Computed values

CdZn4Te4S [No. 44]; r2SCAN and r2SCAN+rVV10; electronic contribution to the dielectric constant: 7.39; ionic dielectric constant: 2.87; index of refraction: 2.72; linear birefringence: 0.025; electronic zero-frequency reflectivity R(0): 0.214; electronic part of the polarisability (α_el): 44.5 Å³ per formula unit